At the r2SCAN+rVV10 level, CoGaSe3 (C2/m) shows a volume of 20 Å³/atom.
At the DFT-r2SCAN level, CaHfGe2 (Pmmn) shows a density of 7.26 g/cm³, an energy above competing phases of 111 meV/atom, a cohesive energy of 4.67 eV/atom and a states at Fermi level of 0.44 per eV per atom.
At the DFT-r2SCAN level, MnOs2O6 (C2/m) shows a volume of 10 Å³/atom.
At the r2SCAN+rVV10 level, CuNi4Se5 (Pmmn) shows a formation energy of -0.3 eV/atom.
According to DFT-r2SCAN, Na2NiSc2O5 (R3m) (remark: the magnetic order is undecided) has a magnetic moment of 0.2 μB/atom.
According to DFT-r2SCAN, CrTaN2 (R-3m) has a shear modulus of 126 GPa and a Young's modulus of 332 GPa.
According to DFT-r2SCAN, MgCrC (Pbcm) has a magnetic moment of 0.0 μB/atom.
According to r2SCAN+rVV10, As5F3 (P-3) has a density of 3.80 g/cm³, an energy above competing phases of 41 meV/atom and a cohesive energy of 3.35 eV/atom.